* polar orthorhombic (Pca21) Hf0.5Zr0.5O2 with Ca on 3.12% of the cation sites and compensating vacancies on 1.56% of the O sites, (001) film at -2% biaxial strain, one quasi-random Zr16Hf15CaO63 cell, uniform polarization reversal with oxygen crossing the cation planes, through Pbcm: r²SCAN+rVV10 saddle-point volume per cation site 32.55 Å³, calculated band gap Eg (at the transition state) 3.8 eV
* P42/nmc-phase ZrO2 whose cation sites are 6.25% Fe and whose O sites are 1.56% vacant, the vacancies compensating the dopant, fully relaxed, single Zr30Fe2O63 SQS: r²SCAN+rVV10 V per cation 33.42 Å³, M_tot per cell (spin only, FM start) 10 μB
* Pca2_1 HfO2:(Al,Ge) with 12.5% Al and 6.25% Ge on the cation sublattice and 3.12% charge-compensating V_O on the O sublattice, fully relaxed, single Hf26Al4Ge2O62 SQS: r²SCAN+rVV10 (remark: the polar phase is strongly distorted) V per cation 32.39 Å³, mean polar off-site displacement of the anion sublattice from fluorite 0.146 angstrom
* antipolar orthorhombic (Pbca) HfO2 with Gd on 3.12% of the cation sites and F on 1.56% of the anion sites, stress-free, one quasi-random Hf31GdO63F cell: r²SCAN+rVV10 V per cation 33.13 Å³
* Sc,Nb-codoped polar orthorhombic HfO2 (Pca2₁) with 3.12% Sc and 3.12% Nb on the cation sites, zero pressure, single Hf30ScNbO64 SQS realization, uniform (no nucleation or domain walls) switching via Pbcm with through-plane O displacement past the cations: r²SCAN+rVV10 saddle-point volume per cation site 32.20 Å³, calculated band gap Eg (at the transition state) 3.8 eV
* monoclinic (P21/c) HfO2 with uncompensated vacancies on 1.56% of the O sites, clamped to the polar phase's (111) plane at -2% biaxial strain, in its own lowest orientation, Hf32O63 cell: r²SCAN+rVV10 (remark: the monoclinic phase is strongly distorted) V per cation 34.06 Å³, mean of the two in-plane normal stresses (positive in tension) -3.6 GPa
* In-substituted wurtzite Al0.83Sc0.17N (4.17% cation-site substitution), zero stress, one Al38Sc8In2N48 SQS supercell, best unconstrained minimum-energy path found for switching 48 f.u.: r²SCAN+rVV10 saddle-point volume per cation site 22.58 Å³, c/a (TS) 1.572, calculated band gap Eg (at the transition state) 3.6 eV
* tetragonal (P42/nmc) Hf0.5Zr0.5O2 with S on 6.25% of the anion sites, fully relaxed, single Hf16Zr16O60S4 SQS: r²SCAN+rVV10 (remark: the tetragonal cell is distorted, and is tetragonal only on average) V per cation 35.18 Å³